r²SCAN run on Y12Ni6Pd (Im-3, #204) finished: net magnetic moment = 0.19 μB/atom
r²SCAN run on Sc3Al3C2O5 (P6_3/mmc, #194) finished: energy above hull = 20 meV/atom, cohesive energy = 6.57 eV/atom, density = 3.68 g/cm³
r²SCAN run on CaPt4Au (F-43m, #216) finished: absorption of a small sphere in water (400 to 700 nm) = 17 μm²/μm³, absorption of a small sphere in water (700 to 1350 nm) = 4.5 μm²/μm³
r²SCAN run on TaVRh6 (P4/mmm) finished: theoretical band gap = 0.00 eV